Calculated properties

a parallel bilayer of Sb2Te3 midway between AbCaB CaBcA and AbCaB AbCaB stacking (site order: bottom to top, uppercase = anion) was studied in HSE06-D3(BJ) on r²SCAN+rVV10 geometries (remark: not checked against measurements; sensitive to the layer spacing, which this method didn't relax), where its energy relative to AbCaB CaBcA stacking equals 84.44 meV per unit cell.